Calculated properties

According to r²SCAN on HSE06 geometries, the (Cu_i + Si_Hf) complex in baddeleyite-type hafnium(IV) oxide (charge 0, spin 1/2, about C1 symmetry, nucleus: Hf with 7 O at 2.04 to 2.24 Å, 5.13 Å from the atom with the most spin) (remark: hardly checked against measurements for such a metal; the isotropic part lacks core polarization) has an isotropic hyperfine coupling constant of ¹⁷⁷Hf of 6.53 MHz and an axial part (A∥ − A_iso)/2 of the ¹⁷⁷Hf hyperfine tensor of 0.54 MHz.
At the HSE level, Al on Zr's site next to F on O's site in HfZrO4 [Pc] (polar orthorhombic phase, Hf and Zr in alternate (001) planes, charge -1, spin 1/2, on the O site with 1 Hf and 2 Zr at a mean 2.11 Å, about C1 symmetry, nucleus: Hf with 7 O at 2.05 to 2.28 Å, 3.29 Å from the atom with the most spin) (remark: hardly checked against measurements for such a metal; the isotropic part lacks core polarization) shows an isotropic hyperfine coupling constant of ¹⁷⁷Hf of -10.1 MHz and an axial part (A∥ − A_iso)/2 of the ¹⁷⁷Hf hyperfine tensor of 3.69 MHz.
At the HSE level, the (Y_Hf + F_O) complex in zircon-type hafnium(IV) silicate (charge +1, spin 1/2, about Cs symmetry, nucleus: Hf with 8 O at 2.04 to 2.27 Å, 2.27 Å from the atom with the most spin) (remark: the isotropic part lacks core polarization) shows an isotropic hyperfine coupling constant of ¹⁷⁷Hf of -10.1 MHz and an axial part (A∥ − A_iso)/2 of the ¹⁷⁷Hf hyperfine tensor of -0.54 MHz.